Computed values

Formula & Symmetry & Functional & ΔEf [eV per atom] \\
\hline
C8H6Cd2I4N4 & P21/c & r2SCAN+rVV10 & -0.08 \\
hexagonal HgAlSe & P-6m2, #187 & r2SCAN+rVV10 & -0.46 \\
tetragonal Hf2GeSb3 & P-4m2, #115 & r²SCAN & -0.49 \\
rhombohedral Sc2GaVO6 & R3, #146 & r2SCAN+U & -3.10 \\
ZrRuPtIn & I-4m2 & r²SCAN & -0.71 \\
orthorhombic La6Cu8P8O3 & C222, #21 & r²SCAN & -1.43 \\
Cs2SrPu2O7 & I4/mmm & r²SCAN & -2.81 \\
cubic CaPd3 & Pm-3m, #221 & r²SCAN & -0.52 \\
rhombohedral PdZrF6 & R-3, #148 & r²SCAN & -3.02 \\
Ba3SrS4 & P4/mmm & r2SCAN+rVV10 & -2.44 \\
monoclinic ordered Cs0.5Na0.5Ge & P21/c, #14 & r²SCAN & -0.28 \\
tetragonal Y2Cu4Ga3Al & P-4m2, #115 & r²SCAN & -0.49 \\
CuNiAsS2 & Cmc21 & r²SCAN & -0.35 \\
tetragonal KTcF8 & P4/nmm, #129 & r²SCAN & -2.22 \\
Ba4Zn4N & I4/mmm & r²SCAN & -0.27 \\
SrPb & Cmcm & r²SCAN & -0.72 \\